Calculated properties

Compound, Symmetry, System, Functional, Remark, Result
3C-SiC, F-43m, "Zn on Si's site, net spin 1 μB at charge -1 and 0 μB at charge -2", DD-r2SCAN, such values missed their lab check, "Franck–Condon shift dFC in charge state -1, from the geometry of charge state -2 0.36 eV; electron–phonon coupling strength (Huang–Rhys factor) in charge state -1, from the geometry of charge state -2 6.8; 1D effective phonon energy ħΩ, charge -1, -1/-2 CCD 45 meV; Franck–Condon shift dFC in charge state -2, from the geometry of charge state -1 0.43 eV; electron–phonon coupling strength (Huang–Rhys factor) in charge state -2, from the geometry of charge state -1 7.3; 1D effective phonon energy ħΩ, charge -2, -1/-2 CCD 53 meV"
α-cristobalite SiO2(101) with a surface Cl concentration of 4.9 × 10¹⁴ atoms/cm², -, "etch step (*O)3SiCl + HF(g) + H2O(g) → (*O)2SiClF + *OH + H2O(g) (HF breaking the Si-O back bond, with H2O as the proton's relay), A_cell = 1.63 nm²", rev-vdW-DF2//r2SCAN+rVV10, r2SCAN+rVV10 missed its lab check on barriers; the product is barely a minimum, "Ea,rev (from adsorbed products) -0.02 eV"
HCOOH* → COOH* + H* on Ru(0001) precovered with 1.3 dmpd nm⁻², -, "1.59 nm² cell, dmpd: 2,4-dimethylpentadienyl", harmonic transition-state theory on r2SCAN+rVV10//rev-vdW-DF2, the same calculation in rev-vdW-DF2 missed its lab check on clean surfaces' barriers; the saddle has no imaginary mode on a rigid slab, "200 °C forward rate constant, log10(k/s⁻¹) 11.0; 300 °C forward rate constant, log10(k/s⁻¹) 11.2; 400 °C forward rate constant, log10(k/s⁻¹) 11.4; lg(k_rev/s⁻¹) at 300 °C, site-normalised, unit coverages 2.0"
MoSi2, "I4/mmm, #139", "bound Cl–vacancy pair, with the vacancy on the Si site,, Cl coordination: 5 Mo + 9 Si, vacancy E_f included, Cl ref.: HCl with H2 evolved, Si ref.: pure element", PBEsol on rescaled r2SCAN geometries, not checked against measurements; vacancy energies converge slowly with the cell's size in this crystal, dissolution energy neglecting zero-point vibrations 4.29 eV; energy of solution corrected for zero-point vibrations using r2SCAN frequencies 4.28 eV
an As vacancy with added F near the interface of Al2O3 on cation-terminated In0.5Ga0.5As(001), -, "2.0 Å into the In0.5Ga0.5As from interface 1, the upper cation-terminated (001) face of In0.5Ga0.5As against Al2O3", TASK, one site in one model; one charge is only metastable; its depth differs with its charge; the same calculation in HSE06 missed its lab check, +1/0 trap level above the In0.5Ga0.5As valence band edge -0.28 eV
ordered Mg0.5Zn0.5Se, "P-4m2, #115", "tungsten in an interstitial position, ordered alloy", DD-RSH-CAM, a lower state may be missing; a further charge may be stable; this method missed its lab check, highest thermodynamically stable charge state 3 e
α-Al2O3, -, "hydrogen incorporated on the oxygen sublattice, charge state -2, 1 unpaired electron, off-site H resembling a vacancy-interstitial pair, free-carrier scattering neglected, directionally averaged", HSE06 (partly with r2SCAN force constants) + T-matrix and Boltzmann transport, the same calculation in r2SCAN missed its lab check on dopants that give free carriers; the defect's scattering is probably a little low; leaves out scattering by the defect's spin or reorientation, defect concentration for a 10% reduction in lattice thermal conductivity at 300 K 1.6e+19 cm⁻³; defect concentration for a 50% reduction in lattice thermal conductivity at 300 K 2.3e+20 cm⁻³
beta-Ga2O3, C2/m, "Hf on Ga's site next to Li on Ga's site, charge +1, spin 1, on the Ga site with 4 O at a mean 1.84 Å and the Ga site with 6 O at a mean 2.00 Å, about C1 symmetry, nucleus: O with 3 Ga at 1.86 to 2.00 Å, 4.95 Å from the atom with the most spin", hybrid DFT (HSE06), -, p-orbital spin population in the atom's PAW sphere 0.106 electrons
gaseous SiMe3(NMe2), -, name: (dimethylamino)trimethylsilane (DMATMS), binary-encounter-Bethe (BEB) theory on G0W0 levels//ωB97X-D3(BJ), not checked against measurements, electron energy at the ionization cross section maximum 70 eV
bare (111)-oriented nickel surface, -, "Mo atom (in Cl4Mo; bonded to 4 Cl, and to 3 Ni of the surface) of the adsorbed product of the step MoCl5 → MoCl4* + Cl*, coverage = 1.20/nm2", r2SCAN on r2SCAN+rVV10 geometries, the product may have lower forms, "ground-state QTAIM charge of Mo 1.26 e; Mo Bader charge (core-hole state, incl. hole charge) 0.99 e; ground-state local spin moment of Mo 1.85 μB; local spin moment ms(Mo) with the core hole present 2.11 μB; core-hole-induced increase in the adsorbate's Bader electron count (overestimates CT) 1.09"
antipolar orthorhombic (Pbca) Hf0.5Zr0.5O2 co-doped with 3.12 cat.% Mg and 6.25 cat.% Ta, -, "no applied stress, one SQS realization with cell contents Zr15Hf14Ta2MgO64", r2SCAN+rVV10, not checked against measurements, shortest edge length of the pseudo-cubic unit cell 4.999 Å; second-longest pseudocubic lattice parameter 5.056 Å; longest cell edge in the pseudocubic setting 5.227 Å
Al3Ru2, "I4/mmm, #139", Cl on Al's site near Al on Ru's site, RPBE + defect scattering theory, not checked against measurements, "average residual resistivity per at.% over crystal directions, dilute limit 59.7 μΩ cm per at.%"
anatase O2Ti, -, "cobalt incorporated on the titanium sublattice, spin-polarized, total moment 3 μB at charge state +2 and 2 μB at charge state +1, not the lowest-energy structure but a metastable one at charge state +1", DD-r2SCAN, "the same atoms are lower as another defect; the spin is unsure; the carrier changes its orbital on the way; from an extrapolated curve; such barriers missed their lab check, and real ones can be far lower", "classical thermal barrier for electron capture from the 1D configuration-coordinate model, starting charge state +2 1.29 eV"
Si0.5Ge0.5(100)-2×1 with one F saturating the dangling bond of each dimer atom, -, "etch step (*Ge)(*GeF)(*Si)SiF + H(g) → (*Ge)(*GeF)SiHF + *Si• (H• breaking the Si-Si back bond), at a site with one Si that starts bonded to F at 1.59, Si at 2.35, Ge at 2.39 and Ge at 2.47 Å, whose 2.35 Å bond breaks, 1.22 nm² cell", r2SCAN+rVV10, one random arrangement of the alloy, zero-point vibrational energy (ZPVE) contribution to the reaction energy from isolated reactants to product 0.20 eV
HfN, Fm-3m, "free-standing 1.28 nm diameter [110] nanowire, 36 atoms per repeat, as Hf18N18", PBEsol on rescaled r2SCAN geometries, another spin state competes, maximum magnetic moment per atomic site 0.20 μB; minimum local magnetic moment (negative if antiparallel to the largest) -0.15 μB; net magnetic moment per 36-atom cell (sum of atomic moments) 0.10 μB
"CoSi2(111) without adsorbates, its outer trilayer consisting of one Co plane between two Si planes", -, "surface Si atom (bonded to 4 Co and 2 Si, and to Ru of the adsorbate; 1.5 Å below the adsorbate-free surface's top heavy atom) beside reacted RuO4 (split into O3Ru (on Co and Si) and O (on Co and Si)), coverage = 0.91/nm2", r2SCAN ΔSCF on r2SCAN+rVV10 geometries, "its lab check passed, but had no case like this; other products may be lower", "EB(Si 2p3/2) (EF = 0, calibrated to one experimental line) 99.60 eV; Si 2p3/2 relative binding energy (substrate line set to zero) 0.21 eV; initial-state contribution to the substrate-referenced silicon 2p3/2 binding-energy shift 0.17 eV; Si 2p3/2 final-state shift vs. the substrate line 0.04 eV"
AlN(10-10) surface terminated by one NH2 per top-layer Al and one H per top-layer N, -, "reaction N-AlMe(OiPr)* + N2H4 → N-Al(OiPr)(NHNH2)* + CH4 (co-reactant's ligand exchange; following N-H* + AlMe2(OiPr) → N-AlMe(OiPr)* + CH4; the grafted Al is bonded to one N and one NH2 of the surface), in-plane supercell area 0.93 nm²", transition-state theory on r2SCAN+rVV10, this method missed its lab check on barriers; a higher saddle may lie on the way; a lower path may exist, "lg(k/s⁻¹), adsorbed state → TS, at 300 °C -0.6; lg(k/s⁻¹), adsorbed state → TS, at 400 °C 1.4"
monoclinic HfO2, "P21/c, #14", "hydrogen-sulfur pair (H(i)–S(O)), charge 0, spin 1/2, on the O site with 3 Hf at a mean 2.08 Å, about C1 symmetry, nucleus: O with 3 Hf at 2.05 to 2.13 Å and 1 H at 2.20 Å, 2.2 Å from the atom with the most spin", r2SCAN on HSE06 geometries, this charge is never the stable one; in a test radical the isotropic part was over 25% off the all-electron value, ¹⁷O hyperfine coupling (Axx + Ayy + Azz)/3 -25.7 MHz; anisotropic ¹⁷O hyperfine coupling constant b (A∥ = a + 2b) -7.33 MHz
"amorphous mixed oxide of indium, gallium and zinc in the atomic proportions 1:3:6", -, "In atom (with a share of the trapped electrons; neighbours O at 2.14, 2.18 and 2.23 Å; nearest metal Ga at 2.65 Å; 2.83 Å from the defect) at interstitial H (charge -1; as a hydroxyl; nearest metals Zn at 2.6 Å, Zn at 2.6 Å, Zn at 2.6 Å, Ga at 2.7 Å and Zn at 2.7 Å)", LAK ΔSCF on r2SCAN geometries, "not checked against measurements; a learned potential made the glass; metals trap two of the electrons, and in HSE06 such forms are almost never as stable as charge +1; includes a lasting rearrangement of the glass; without the cell's charged background, about 0.2 eV higher per unit of positive charge", core-electron binding energy shift ΔCEBE of In 3d from the In mean in the defect-free film -0.13 eV
Sc in the Mo Σ17 (530)[001] symmetric tilt GB (bcc), -, one solute per 0.87 nm² of boundary area, RPBE, the same calculation in r2SCAN missed its lab check, "solute binding energy at the most stable site relative to a substitutional site in bulk Mo, negative if bound -0.45 eV"
Si2Ta, "P6222, #180", "vacancy-mediated niobium diffusion, substituting for Ta, as a complex with a vacant Ta site", optB86b-vdW on r2SCAN geometries, the same calculation in r2SCAN missed its lab check; an upper bound, activation energy of diffusion at a fixed vacancy concentration 5.37 eV
Mo3Si, Pm-3n, "randomly placed interstitial O atoms, 3.1 per 100 lattice sites", DFT-PBEsol, the interstitials may not be on their most stable site, "electronic density of states at the Fermi energy, N(EF) 0.48 states/(eV atom)"
"amorphous mixed oxide of indium, gallium and zinc in the atomic proportions 1:3:2", -, "Ga atom (bonded to 4 O at 1.83 to 1.94 Å), no defects, quench #8", HSE06 on r2SCAN geometries, such values missed their lab check; a learned potential made the glass, ⁷¹Ga quadrupole coupling constant (C_Q) -27.8 MHz
surface reaction SiH3N(C(CH3)(NCH3))(CH3)(ads) → Me-amd(ads) + SiH3(ads) on Co(0001), -, "Me-amd: N,N'-dimethylacetamidinate", optB88-vdW//rev-vdW-DF2, "the same calculation in rev-vdW-DF2 missed its lab check; it probably has a faster way to split; only an estimate, as no saddle converged; a reactant or product has no intact minimum", transition-state energy referenced to the vapour-phase reactant -0.42 eV
O vacancy with added 2 H near the interface of SiO2 on Si(001) (model 2), -, "depth in a-SiO2 = 1.4 Å, relative to interface 1", DFT (r2SCAN), one site in one model; not checked against measurements, binding energy (positive if bound) relative to 2 separate atoms of interstitial H 5.3 Å into the amorphous SiO2 (Fermi level at the VBM of Si) 2.94 eV; binding energy (positive if bound) relative to 2 separate atoms of interstitial H 5.3 Å into the amorphous SiO2 (Fermi level at mid-gap of Si) 3.69 eV; binding energy (positive if bound) relative to 2 separate atoms of interstitial H 5.3 Å into the amorphous SiO2 (Fermi level at the CBM of Si) 3.68 eV
Fe, "Im-3m, #229", "(100) cleavage through a layer of substitutional Sn on Fe sites, Sn areal density 3.22 nm⁻², i.e. 1 per 4 in-plane primitive cells, uncharged cell, interlayer spacing 1.39 Å at the cut", DFT-PBEsol, -, largest local moment μ_max for a cleavage gap opened by 0.25 Å without relaxation 2.49 μB; largest local moment μ_max for a cleavage gap opened by 0.45 Å without relaxation 2.59 μB; largest local moment μ_max for a cleavage gap opened by 0.59 Å without relaxation 2.63 μB; largest local moment μ_max for a cleavage gap opened by 0.65 Å without relaxation 2.65 μB; largest local moment μ_max for a cleavage gap opened by 0.9 Å without relaxation 2.71 μB; largest local moment μ_max for a cleavage gap opened by 1.4 Å without relaxation 2.84 μB
an extra O atom in amorphous Ru80P20, -, "in one cell, at the most stable site, with nearby atoms Ru 1.97, Ru 2.01, Ru 2.01, Ru 2.04 Å away, without zero-point energy", RPBE on rescaled r2SCAN geometries, not checked against measurements; a learned potential made the glass, "solution energy Es per dissolved atom at the energetically preferred site, from O2 gas (spin S = 1) -0.07 eV"
amorphous In-Ga oxide (In:Ga = 1:5), -, "Ga atom (bonded to 4 O; 3.61 Å from the defect) at an O vacancy holding one H (charge -1; as H on metal; the missing O was bonded to 1 In and 2 Ga; nearest metals Ga at 1.3 Å, Ga at 1.8 Å, In at 2.4 Å, Ga at 3.1 Å and Ga at 3.6 Å)", HSE06 on r2SCAN geometries, "such values missed their lab check; a learned potential made the glass; the structure isn't a minimum in HSE06; it may ionize in a larger cell; metals trap two of the electrons, and in HSE06 such forms are almost never as stable as charge +1", ⁷¹Ga quadrupole coupling constant (C_Q) 12.5 MHz
amorphous In-Zn oxide (In:Zn = 1:3), -, "O atom (bonded to 4 Zn; 2.97 Å from the defect) at an O vacancy (charge 0; the missing O was bonded to 4 Zn; nearest metals Zn at 1.2 Å, Zn at 1.5 Å, Zn at 2.6 Å, Zn at 3.0 Å and Zn at 3.0 Å)", DFT (r2SCAN), not checked against measurements; a learned potential made the glass; it may ionize in a larger cell; includes a lasting rearrangement of the glass; with the core hole its sign may differ, O 1s BE shift (initial state only) vs. mean O BE of the defect-free film -0.25 eV; initial-state O 1s core-level shift (CLS) from the same atom's binding energy in the pristine structure 0.20 eV
Pd(111) with adsorbed CF4 and no other surface species or termination layer, -, "adsorbed as the whole molecule, 0.95 per square nanometre", r2SCAN+rVV10, -, slab deformation energy 0.00 eV; E_def(adsorbate) 0.00 eV; interaction energy of adsorbate and substrate frozen in their adsorbed geometries -0.28 eV; adsorption energy contribution from nonlocal vdW correlation -0.20 eV; ΔZPE_ads 0.01 eV; maximum adsorbate vibrational wavenumber (harmonic approximation) 1242 1/cm
Co-decorated Σ3(112)/[1-10] STGB in fcc-Ir, -, "occupying Ir lattice sites, 5.52 solutes per nm²", LDA + Landauer transport, the same calculation in r2SCAN missed its lab check on pure metals' clean boundaries; the functionals differ widely on the added resistance; what a magnetic solute adds depends strongly on the functional; may not be converged, RA_↑ 1.33 fΩ m²; RA of the spin-down channel alone 1.21 fΩ m²
first intermediate in the aqueous cleavage of the B-O bond of B(OH)F-OSi(OH)3 (a cluster model of borosilicate glass) by HF with H3PO4, -, "3 further explicit waters, etchant at 1 mol/L, its parts already together, associative path; at this point: adduct", ωB97M-V/SMD//B3LYP-D4, -, Wiberg index of the scissile B–O bond to the leaving group 0.81; IAO partial charge of the central B 1.00 e; IAO-derived partial atomic charge on the O being displaced -0.91 e